First-principles data

MgScZr$_2$ (No. 99) by hybrid DFT (HSE06) (remark: doubtful: it includes the strain energy of another functional's geometry) => E$_f$ 0.00 eV atom⁻¹
ZrSe3 (P21/m), -1% uniaxial strain along [010] by GFN1-xTB (tight binding) => softest optical mode frequency at q = 0 (negative if unstable) 47.83 cm-1
CrB-type ZrAl (Cmcm) by DFT (r2SCAN) => shear sound speed (polycrystalline) 3.852 km s⁻¹, Debye temperature (elastic) 471.1 K
Li5NBr2 (Immm) by DFT-LDA => calculated bandgap 2.12 eV
Cs$_2$AgAuTe$_2$ (No. 187) by PET-OMat-S+D3(BJ) (machine-learned potential) => elastic stiffness coefficient c$_{44}$ 11.91 GPa, VRH Poisson's ratio 0.268, longitudinal wave velocity of the polycrystalline aggregate 2.775 km s⁻¹, shear sound speed (polycrystalline) 1.563 km s⁻¹, Debye temperature (elastic) 156.2 K
Sr$_2$Ca$_2$Bi$_2$S (No. 139) by mBJ => hole eff. mass (directional harmonic avg.) 0.366 m_e
HfZrS$_3$Se (No. 6) by WC => hole eff. mass (directional harmonic avg.) 0.307 m_e
BaSrSn$_2$N$_4$ (No. 82), uniaxial [110] strain of +1% by DFT (PBEsol) (remark: doubtful) => average electronic part of the relative permittivity 6.823, polarization-averaged long-wavelength refractive index 2.612
In$_3$Al$_2$AsSb$_4$ (No. 160) by DFT (PBEsol) (remark: without LO-TO splitting) => highest Γ-point phonon frequency 343 cm-1
Lu$_2$InSe (No. 166) by MS-PBEl => E$_f$ -0.99 eV atom⁻¹
Na$_2$CdSnSe$_3$S (No. 1) by r²SCAN+D3(BJ) => hole eff. mass (directional harmonic avg.) 0.619 m_e
Pb3CdSTe3 (Amm2) by DFT (PBEsol) => calculated bandgap 0.46 eV
TaPtSe$_3$Te (No. 8), -3.6% isotropic strain within the (100) plane by rVV10 (remark: doubtful: the average over energy may be far from the value at the Fermi level itself, and can even change the other way) => D(E) averaged from about 0.2 eV below to about 0.2 eV above E$_F$ 0.594 states/eV per atom
Ba6Sr2CaZn3 (Cmm2) by DFT (r2SCAN) => E$_f$ -0.07 eV atom⁻¹
OsGa (No. 221) by r²SCAN+rVV10 => volume 13.7 Å³/atom
SnPt$_2$S$_6$ (No. 12) by r²SCAN+D3(BJ) => volume 20.5 Å³/atom